Simulation summary

ordered Hf0.5Zr0.5O2 (space group #7), substitutional F impurity at the O site paired with a substitutional W impurity at the Hf site, polar orthorhombic phase, Hf and Zr in alternate (001) planes, charge +1, spin 1, on the O site with 2 Hf and 1 Zr at a mean 2.11 Å, about C1 symmetry; DD-PBE0 on HSE06 geometries; total fluorine spin population: 0.06 electrons; total hafnium spin population: 0.02 electrons; total oxygen spin population: 0.37 electrons; total tungsten spin population: 1.51 electrons; total zirconium spin population: 0.04 electrons
monoclinic gallium oxide, substitutional F impurity at the O site paired with a substitutional Zn impurity at the Ga site, defect charge +1, electron spin 1/2, Ga site with 4 Ga–O bonds averaging 1.84 Å and O site with 3 O–Ga bonds averaging 1.91 Å, symmetry approx. C1; PBEsol on HSE06 geometries; total fluorine spin population: 0.00 electrons; total gallium spin population: -0.02 electrons; total oxygen spin population: 1.01 electrons; total zinc spin population: 0.01 electrons
gallium nitride, substitutional Fe impurity at the Ga site paired with interstitial F, Q = -1, S = 5/2, point group ~Cs; PBEsol on HSE06 geometries; total fluorine spin population: 0.08 electrons; total iron spin population: 3.87 electrons; total gallium spin population: 0.15 electrons; total nitrogen spin population: 0.90 electrons
α-quartz germanium dioxide, substitutional F impurity at the O site paired with interstitial H, charge state +1, total spin 1/2, approximate point group C1; r²SCAN on HSE06 geometries (remark: this charge is never the stable one); total fluorine spin population: 0.00 electrons; total germanium spin population: 0.49 electrons; total hydrogen spin population: 0.01 electrons; total oxygen spin population: 0.50 electrons
C-type yttrium oxide, substitutional F impurity at the O site paired with a substitutional Hf impurity at the Y site, Q = -2, S = 1, Y site, CN 6, avg. d(Y–O) = 2.28 Å, ~C1; DD-PBE0 on HSE06 geometries; total fluorine spin population: 0.02 electrons; total hafnium spin population: 0.14 electrons; total oxygen spin population: 0.73 electrons; total yttrium spin population: 1.11 electrons